{"compound": "LaMg₆Ge₂", "space_group": "C2/m", "method": "r2SCAN", "remark": "the crystal is unstable", "energy liberated by reaction with solid Al [eV per Al atom]": 0.56}
{"compound": "CuAu(101)/V-terminated V₂AlC(0001)", "method": "r²SCAN+rVV10", "work of separation [J m-2]": 4.08, "interfacial work of adhesion (bounded above by 2γ of the metal) [J m-2]": 2.81, "angle of contact [degrees]": 0, "interfacial spacing d [Å]": 2.14}
{"compound": "Al(100)/cubic SrZrO₃(100)", "method": "r²SCAN+rVV10", "minimum interfacial distance [Å]": 1.82, "interfacial dipole [eV]": 3.88}
{"compound": "solid solution of boron in silver at a temperature of 650 K", "method": "r2SCAN", "GB segregation free energy [eV]": -0.325, "strongest segregation energy [eV]": -0.742, "volume increase per atom of solute in solid solution [Å3]": 11.0}
{"compound": "tetragonal YSi₂(101)/Bi₂GeTe₄(0001)", "method": "r²SCAN+rVV10", "minimum interfacial distance [Å]": 2.87, "interfacial dipole [eV]": -0.739}
{"compound": "F-43m GaP(100) on P4/nmm WO3(001)", "method": "r²SCAN+rVV10", "work of separation [J m-2]": 1.18, "minimum interfacial distance [Å]": 1.91, "interfacial dipole [eV]": -0.165}
{"compound": "monolayer SnS on ZrTe2", "method": "r²SCAN+rVV10 with HSE06 band edges", "remark": "this method failed a lab check: a barrier's change between two contacts, against spectra", "n-type barrier height [eV]": 1.76, "p-type barrier height [eV]": 0.378}
{"compound": "I-42d MgGeP2(110) on I-42d CuGaSe2(110)", "method": "r²SCAN+rVV10", "work of separation [J m-2]": 1.52, "minimum interfacial distance [Å]": 2.22, "interfacial dipole [eV]": -0.181}